Computed values

1. LaPt₅ (space group #191): r2SCAN meta-GGA intrinsic resistivity at 300 K 22.0 μΩ·cm
2. AsMnO₆Zn (space group #163): r2SCAN+U root-mean-square displacement of zinc along the c axis at 298 K 0.086 Å, rms thermal displacement of Zn atoms normal to the c axis at 298 K 0.087 Å, root-mean-square displacement of manganese along the c axis at 298 K 0.072 Å, rms thermal displacement of Mn atoms normal to the c axis at 298 K 0.062 Å, root-mean-square displacement of arsenic along the c axis at 298 K 0.067 Å, rms thermal displacement of As atoms normal to the c axis at 298 K 0.068 Å
3. ordered MgTe₀.₂Se₀.₈ (space group #156): r2SCAN+rVV10 mean vibrational wavenumber of the Mg sublattice 245 1/cm, mean vibrational wavenumber of the Te sublattice 97 1/cm, mean vibrational wavenumber of the Se sublattice 131 1/cm
4. ZnMnIn4S8 (space group Cm): r2SCAN+rVV10 and PBEsol+U elastic modulus c46 2.4 GPa